Simulation summary

Formula & Symmetry & Case & Functional & Remark & Result \\
\hline
2H-MoS2 & P63/mmc & ruthenium-on-molybdenum substitution (Ru_{Mo}) & HSE & less sure for a partly filled d or f shell; a lower state may be missing & (0/1-) acceptor level above the valence band 1.21 eV; (0/1-) acceptor level below the conduction band 0.24 eV \\
reaction MoOCl4(g) + 2 SiH(CH3)3(g) → Mo(s) + 2 SiCl2(g) + CO(g) + 5/2 H2(g) + 5 CH3(g) & - & - & optB88-vdW//rev-vdW-DF2 & this method missed its lab check, putting depositions too far uphill & electronic reaction energy ΔEr 13.99 eV; reaction free energy ΔG(T = 200 °C, pi = 1 bar for each gas) 7.74 eV; reaction free energy ΔG(T = 300 °C, pi = 1 bar for each gas) 6.64 eV; reaction free energy ΔG(T = 400 °C, pi = 1 bar for each gas) 5.55 eV \\
the aqueous conversion of [Ni(C6H12NO4)(H2O)2]⁺ (octahedral, triplet, ligand bound by 2 alcohol OH, 1 amine N and 1 carboxyl O, protonated at coordinated alcohol O ×2) to [Ni(C6H12NO4)(H2O)3]⁺ (octahedral, triplet, ligand bound by 1 alcohol OH, 1 amine N and 1 carboxyl O, protonated at alcohol O and coordinated alcohol O) & - & balanced by liquid water; ligand, in any protonation state: bicinate & ωB97M-V/SMD//B3LYP-D4 with no outer waters & not checked against measurements & standard Gibbs energy change (ΔG°, 25 °C) 11.0 kJ/mol \\
wurtzite GaN & P63mc & F on N's site, neutral, F relaxed off the site, like an interstitial beside a vacancy, 1e20 defects/cm³, averaged over directions & PBEsol (partly with r2SCAN force constants) + T-matrix and Boltzmann transport & the same calculation in r2SCAN missed its lab check & lattice thermal conductivity reduction at room temperature 66 %; defect contribution to the thermal resistivity at room temperature 8.7 m K/kW \\
amorphous HfO2 with 6.7 OH/nm² & - & reaction O-H* + Hf(NMe2)4 → O-Hf(NMe2)3* + HNMe2 (Hf(NMe2)4 = tetrakis(dimethylamido)hafnium) at a full inhibitor layer of (dimethylamino)trimethylsilane (bound by SiMe3(NMe2) + H* → SiC3H9* + C2H7N; 2.5 per nm²), 10 Pa gas pressure, 1.19 nm² cell & transition-state theory on r2SCAN+rVV10 & not checked against measurements; a surface atom is drawn up, over an unknown barrier; one patch of a glass that a learned potential made; the top may be a constrained point on the way into the layer; with estimated vibrations & log₁₀ of the net reaction rate per surface site (s⁻¹) at 150 °C, side reactions ignored -14.2; log₁₀ of the net reaction rate per surface site (s⁻¹) at 250 °C, side reactions ignored -12.6; log₁₀ of the net reaction rate per surface site (s⁻¹) at 350 °C, side reactions ignored -11.4 \\
amorphous oxide of In and Ga in the atomic ratio 3:1 & - & O atom (bonded to 3 In and 1 Ga; 3.94 Å from the defect) at an O vacancy holding two H (charge +2; as one H on metal and a hydroxyl; the missing O was bonded to 1 In and 2 Ga; nearest metals In at 1.8 Å, Ga at 1.8 Å, Ga at 2.7 Å, Ga at 2.9 Å and Ga at 3.5 Å) & HSE06 on r2SCAN geometries & such values missed their lab check; a learned potential made the glass & C_Q (e²qQ/h) of ¹⁷O -2.44 MHz \\
Ta single atom on free-standing 1L 1T-PtSe2 with one V_Pt & - & as adsorbed, incident from above, supercell with 47 atoms in the sheet & HSE06+rVV10 on r2SCAN+rVV10 geometries & - & energy of the highest occupied state referenced to the atom-side vacuum level -5.07 eV; bottom empty electronic level, measured from the vacuum level on the side where the atom sits -4.32 eV \\
gas-phase bond fission of SbH2(SH) yielding SbH(SH) + H & - & - & CCSD(T)//ωB97X-D3(BJ) & not checked against measurements & bond cleavage energy at 0 K 2.66 eV \\
lone Ca atom on free-standing graphene with a triangular tetravacancy (central C and its three neighbours missing) singly H-terminated at its 6 rim sites & - & - & r2SCAN+rVV10 & this method missed its lab check & E_ads at the most favorable site, referenced to the isolated atom, positive for binding 2.52 eV; energy of the transition state for crossing the sheet, with the free atom as zero -2.03 eV; energy of the Ca atom at its global minimum site, bulk Ca as reference -0.29 eV; ETS for penetration vs. bulk Ca 0.21 eV; most favourable site energy, adatom on the perfect sheet taken as zero -1.33 eV; transition-state energy for passing through the sheet, relative to an adatom on the pristine sheet -0.83 eV \\
As1 Nb1 & I41md & unsupported 1.77-nm-thick nanosheet with (001) faces, made, thickness: 12 atomic layers, surfaces: nonequivalent, top termination: Nb, temperature: 300 K, current direction: less conductive in-plane <100> & PBEsol on rescaled r2SCAN geometries & not checked against measurements & ballistic-limit G/W (chemical potential shift Δμ = -0.2 eV) 9.54 G₀/nm; ballistic-limit G/W (chemical potential shift Δμ = -0.1 eV) 8.80 G₀/nm; ballistic-limit G/W (chemical potential shift Δμ = +0.1 eV) 6.00 G₀/nm; ballistic-limit G/W (chemical potential shift Δμ = +0.2 eV) 4.86 G₀/nm \\
gaseous Ti(SH)2⁺ & - & cation of: bis(sulfanyl)titanium & ωB97M-V//ωB97X-D3(BJ) & - & spin multiplicity of the ground state 2 \\
4H-SiC & P63mc & N on C's site next to a vacancy of C, 4H polytype, charge 0, spin 1/2, on the hexagonal site of C and the quasi-cubic site of C, about Cs symmetry, nucleus: Si with 4 C at 1.87 to 1.90 Å, 3.06 Å from the atom with the most spin, mean of 2 alike & HSE & rough, as it's sensitive to the k-mesh; the isotropic part lacks core polarization & ²⁹Si HFC Axx (principal value of smallest magnitude) -2.74 MHz; ²⁹Si hyperfine parameter A2 (principal values ordered by magnitude) -3.13 MHz; largest-magnitude principal component of A(²⁹Si) -10.3 MHz \\
AlH(N(CH3)2)2 adsorbed on Al/Ni-terminated NiAl(110) & - & - & rev-vdW-DF2 & this method missed its lab check & energy of adsorption (negative = exothermic) -2.67 eV; formation energy (reference phases: Al(s), CH4(g), NH3(g), H2(g)) 0.98 eV \\
amorphous In-Ga oxide (In:Ga = 1:1) & - & O atom (bonded to 1 In and 2 Ga; 2.56 Å from the defect) at an O vacancy holding one H (charge -1; as H on metal; the missing O was bonded to 3 In; nearest metals In at 1.6 Å, In at 2.1 Å, Ga at 3.1 Å, In at 3.5 Å and In at 3.6 Å) & LAK on r2SCAN geometries & such values missed their lab check; a learned potential made the glass; it may ionize in a larger cell; metals trap two of the electrons, and in HSE06 such forms are almost never as stable as charge +1 & C_Q (e²qQ/h) of ¹⁷O 5.94 MHz \\
Si(100)-(2×1), with one Cl on each dimer atom & - & reaction B2H6 → B2H5* + H* (opening one of the surface's Si-Si bonds), 1.18 nm² cell, gas at 10 Pa & transition-state theory on HSE06-D3(BJ)//r2SCAN+rVV10 & r2SCAN+rVV10 missed its lab check on sticking probabilities; with estimated vibrations & log10 of the surface reaction rate constant relative to the adsorbed state, k in s⁻¹, T = 250 °C -12.0 \\
Ni (single atom) / free-standing pristine 1L GaSe & - & - & HSE06+rVV10 on r2SCAN+rVV10 geometries & not checked against measurements; a trap on the path costs more to leave & through-plane migration barrier across the sheet from the landing site 0.64 eV \\
SiH4 on freestanding 1L-MoSe2 & - & adsorbed without dissociation, 0.66/nm² & r2SCAN+rVV10 & - & adsorption-induced deformation energy of the surface 0.00 eV; E_def(adsorbate) 0.00 eV; interaction energy between the distorted adsorbate and distorted surface -0.18 eV; adsorption energy contribution from nonlocal vdW correlation -0.13 eV; ΔZPVE upon adsorption 0.02 eV; largest harmonic wavenumber of the adsorbed species 2231 cm-1 \\
tetragonal (P42/nmc) HfO2 with La on 3.12% of the cation sites, Gd on 3.12% of the cation sites and compensating vacancies on 1.56% of the O sites & - & stress-free, one quasi-random Hf30LaGdO63 cell & r2SCAN+rVV10 & the tetragonal cell is distorted, and is tetragonal only on average & mean Z* of La 4.20 e; mean Z* of Hf 5.22 e; mean Z* of Gd 4.06 e; mean Z* of O -2.61 e \\
amorphous In-Ga-Zn oxide (In:Ga:Zn = 4:1:1) & - & O atom (bonded to 2 In, 1 Ga and 1 Zn; 2.85 Å from the defect) at an O vacancy holding one H (charge +1; as H on metal; the missing O was bonded to 2 In, 1 Ga and 1 Zn; nearest metals In at 2.1 Å, Ga at 2.1 Å, In at 2.2 Å, Zn at 2.4 Å and Zn at 3.4 Å) & LAK on r2SCAN geometries & such values missed their lab check; a learned potential made the glass & C_Q (e²qQ/h) of ¹⁷O -4.13 MHz \\
a-SiBCN containing 8 at.% H (Si28B24N54C8H10 cell) & - & reaction Si-N + NH3 → Si-NH2 + H-N of one molecule with one Si-N bond, bond selected as typical, Si–N distance 1.75 Å, first shell of 4 N for the attacked Si and 3 Si for the leaving N, Si–N–Si angles involving the bond 99°, 125° & PBE0-D3(BJ) on r2SCAN+rVV10 geometries & barely checked against measurements; the glass is a bond-switching model; this glass's gap and easiest reactions may be those of defects; probably about 0.2 eV too low, to judge by coupled cluster on molecules; the attacked bond doesn't fully break & E(TS) − E(free molecule) − E(empty glass) 3.96 eV; barrier height from the molecule's lowest-energy configuration adjacent to the bond 4.58 eV \\
the reaction Si3H8* → SiH3SiH2* + SiH3* on Si-terminated hexagonal MoSi2(10-11) & - & - & RPBE//rev-vdW-DF2 & a lower path, on which other bonds change too, may exist; further bonds break past the saddle & ETS relative to the gas-phase reactant 1.59 eV \\
Br in place of one Co atom in the top plane of the ferromagnetic Co(0001) surface & - & Br moves off-site on relaxation & BEEF-vdW on rescaled rev-vdW-DF2 geometries & the same calculation in rev-vdW-DF2 missed its lab check on pure metals & energy to replace cobalt with bromine, using ferromagnetic solid cobalt and gas-phase HBr minus ½ H2 as reservoirs -0.56 eV; segregation energy E_seg with respect to the same type of site at a depth of 4.0 Å (negative if this site is favoured) -3.91 eV \\
yttrium- and germanium-doped Pca2_1 Hf0.5Zr0.5O2 with the two dopants on 6.25% and 3.12% of the cation sites respectively and 1.56% of the O sites vacant for charge compensation & - & stress-free, Zr15Hf14Y2GeO63 SQS supercell, one configuration & HSE & - & orientationally averaged static dielectric constant, clamped cell 23.6; static dielectric constant along the long a axis at fixed strain 20.0; strain-clamped static dielectric constant εbb 24.5; clamped static relative permittivity along the polar axis c 26.2 \\
Mg segregated at the Σ3 (112)[1-10] symmetric tilt grain boundary in fcc Al & - & A = 0.78 nm² per solute & RPBE & the same calculation in r2SCAN missed its lab check & solute segregation energy to the lowest-energy site from a substitutional site in bulk Al (negative if bound) -0.21 eV \\